First-principles data

[PBEsol] Al1 Au1 Hf2 (No. 139): lowest Γ-point phonon frequency excluding acoustic modes (imaginary reported as negative) = 83.44 cm-1
[PET-OMAD-S (machine-learned potential)] chalcopyrite MgSiP2, -0.5% uniaxial strain along [100]: strain energy = 0.074 meV/atom, applied uniaxial stress (σ > 0 for tension) = -0.276 GPa
[GFN1-xTB (tight binding)] Al2 B1 Ga2 P5 (No. 160), R3m order with 29% unlike pairs (remark: doubtful: it includes the strain energy of another functional's geometry): energy difference ΔE with respect to the R3m arrangement having 43% dissimilar-atom pairs = 7.731 meV/atom
[HSE06] Br4 I2 K2 Ti1 (No. 12): a = 13.33 Å, unit-cell parameter b = 7.543 Å, lattice parameter c = 7.788 Å, theoretical density = 3.554 g/cm^3, mean nearest-neighbor separation = 2.769 Å, conventional-cell β = 123.4 deg
[LDA] Co1 Fe4 Ni1 Pd2 (No. 139), +2.4% biaxial strain in the (001) plane, other dimensions held: magnetization M = 1.72 μB/atom
[r²SCAN] GaAl6NAs6 (Cm): average electron effective mass = 0.18 m₀
[MEAM (force field)] Nb6Fe7 (R-3m), at 2 GPa: atomic volume = 14.3 Å3/atom
[optPBE-vdW] MgCdRh8Zn4Ge2 (I4/mmm): ΔEf = -0.44 eV/atom
[PBEsol] Pd2B (Pnnm), +0.75% biaxial strain in the (001) plane: calculated electronic band gap = 0.00 eV
[r²SCAN] KIn3I4 (Cmmm) (remark: without LO-TO splitting): maximum zone-center phonon frequency (no LO-TO splitting) = 112 cm-1
[rev-vdW-DF2] Cl1 I1 Ni2 S2 (No. 25): ΔEf = -0.50 eV/atom
[r²SCAN] Hf1 N4 V1 Zr2 (No. 5), spins ferromagnetic: atomic volume = 11.4 Å3/atom